compound & symmetry & method & shortest Cd–X distance (X in the first shell) [angstrom] & longest Cd–neighbour distance in the first coordination sphere [angstrom] \\
\hline
CdMnTe$_{2}$ & Cm, no. 8 & PBEsol & 2.790 & 2.812 \\
ordered Cd$_{0.5}$Zn$_{0.5}$S$_{0.5}$Se$_{0.5}$ & Cm, no. 8 & PBE & 2.549 & 2.680 \\
BeCd4Se2Te3 & Cm & r2SCAN & 2.664 & 2.839 \\
PbCd$_{2}$S$_{3}$ & Cc, no. 9 & PBEsol & 2.523 & 2.543 \\
CdHgCl2Br2 & P21/m & PBE+D3(BJ) & 2.669 & 2.793 \\
ordered CdS$_{0.25}$Se$_{0.75}$ & Cm, no. 8 & PBEsol & 2.536 & 2.637 \\
Sn$_{5}$Cd$_{3}$O$_{8}$ & Cm, no. 8 & rVV10 & 2.252 & 2.721 \\
ordered Cd$_{0.25}$Zn$_{0.75}$O & Pm, no. 6 & PBEsol & 2.156 & 2.204 \\